A (0001) film of Ag (about 7 Å thick, with In for the outermost Ag) was studied in PBE, where its E_vac − EF equals 3.45 eV.
Within PET-OMAD-S (machine-learned potential), InGa2AlP2As2 (space group Pm) is found to have a Ga3AlP2As2–In3AlP2As2 mixing energy (Pm endmembers as reference) of 15.73 meV per atom.
Within HSEsol, the neutral Te vacancy (next to 3 Al) in a sheet of InGa2Al3Te6 (36-atom host supercell) is found to have a calculated widest gap in the density of states around EF of 0.974 eV and a calculated highest occupied to lowest unoccupied eigenvalue gap of 0.974 eV.
The neutral Si vacancy in CaF2-type CoSi2 (48-atom host supercell) was studied in PBE (remark: doubtful), where its electronic density of states near the Fermi level (within about 0.4 eV) equals 0.440 states/eV per atom.
SiCO4(110) (space group C2221) (13.3 Å slab) was studied in PBEsol, where its ⟨dNN⟩ equals 1.397 Å, its height difference between the highest and lowest nuclei in the film equals 14.15 Å and its minimum distance between any two atoms equals 1.196 Å.
Within HSE06, a two-dimensional structure of rucklidgeite (PbBi2Te4) (space group R-3m) (1 ML) is found to have a calculated direct band gap of 1.698 eV.
The neutral In self-interstitial in InAlN2 (space group R3m) (relative to the pure elements, supercell of 28 atoms) was studied in PET-OMat-S (machine-learned potential), where its defect formation enthalpy ΔHf equals 6.44 eV.
LiAgTa2O6 (space group R32) was studied in PBE, where its formation energy equals -2.31 eV per atom.